formula; symmetry; case; theory; remark; result
Pb4 Se3 Te1; P4mm, tetragonal; -; rev-vdW-DF2; -; theoretical minimum direct band gap 0.266 eV
Ca1 Hf1 O8 Ta2; P2, monoclinic; -0.8% uniaxial strain along [001]; optB88-vdW; doubtful; directionally averaged hole effective mass (harmonic mean) 2.529 m_e